First-principles data

HSE06 on r2SCAN geometries run on a-In-Zn-O (cation ratio In:Zn = 1:2), Zn atom (with a share of the trapped electrons; neighbours O at 1.92 and 1.98 Å; nearest metal Zn at 2.40 Å; 2.07 Å from the defect) at an O vacancy holding one H (charge -1; as H on metal; the missing O was bonded to 1 In and 3 Zn; nearest metals Zn at 1.9 Å, Zn at 2.1 Å, In at 2.3 Å, Zn at 2.4 Å and Zn at 2.8 Å) (remark: such values missed their lab check; a learned potential made the glass; it may ionize in a larger cell; metals trap two of the electrons, and in HSE06 such forms are almost never as stable as charge +1) finished: ⁶⁷Zn NMR quadrupolar coupling parameter C_Q = 45.9 MHz, EFG tensor asymmetry = 0.34
LAK on r2SCAN geometries run on amorphous InGaZnO_x (In/Ga/Zn molar ratio 5/1/3), Zn atom (bonded to 5 O at 1.89 to 2.32 Å), defect-free, quenched sample 5 (remark: such values missed their lab check; a learned potential made the glass) finished: ⁶⁷Zn NMR quadrupolar coupling parameter C_Q = 25.3 MHz